Calculated properties

## PtAgAu (space group C2/m)
r²SCAN results
mean Bader basin volume V_Bader of Pt: 17.4 Å^3
mean Bader basin volume V_Bader of Ag: 14.9 Å^3
mean Bader basin volume V_Bader of Au: 17.4 Å^3

## V4WMo3 (space group Pmmm)
r²SCAN results
shear modulus μ: 66.2 GPa
Young's modulus E: 182 GPa
transverse contraction ratio: 0.37
mass per unit volume: 9.79 g/cm^3
bulk modulus: 242 GPa
universal anisotropy index A^U: 1.2

## ZnNi₂O₄ (space group No. 88)
r2SCAN+U results
shear modulus μ: 69.3 GPa
Young's modulus E: 185 GPa
transverse contraction ratio: 0.34
mass per unit volume: 5.95 g/cm^3
bulk modulus: 190 GPa
universal anisotropy index A^U: 0.76

## CaMg(SO4)2 (space group P-3m1)
r²SCAN results
electron band mass: 0.76 mₑ

## K3PaNp2O9 (space group P-3m1)
r²SCAN results
Np-site μ_spin magnitude (incl. SOC): 1.68 Bohr magnetons

## TaWNi₆ (space group No. 25)
r²SCAN results
density of states at the Fermi energy: 0.56 per eV per atom

## YBiFe₂O₆ (space group No. 146)
r2SCAN+U results
electron band mass: 3.90 mₑ

## KAuS₃ (space group No. 15)
r2SCAN+rVV10 results
conduction-band effective mass 11° off the bc-plane normal: 0.45 mₑ
effective mass m_n* for electrons 11° away from the c axis: 2.5 mₑ
m_e*[010]: 2.7 mₑ

## BaCuMgF₇ (space group No. 14)
r²SCAN results
compression modulus: 67 GPa

## Li₃Ca₂MoO₆ (space group No. 12)
r2SCAN+U results
shortest Mo–O distance: 1.98 Å
shortest Li–O distance: 2.00 Å
shortest Ca–O distance: 2.31 Å

## Tl₃HoSc₂Se₆ (space group No. 12)
r2SCAN+rVV10 results
formation energy per atom: -1.50 eV per atom

## Ca₂PtGe₂ (space group No. 12)
r²SCAN results
C44: 45.8 GPa
C55: 41.4 GPa
C66: 40.8 GPa
C15: -6.1 GPa
C25: 7.4 GPa
C35: 3.6 GPa